1. In6Ga2As5Sb3 in Pm, Te substituting for As (site 3 of 5), 1 in 10: OFR2 calculated gap between filled and empty levels 0.000 eV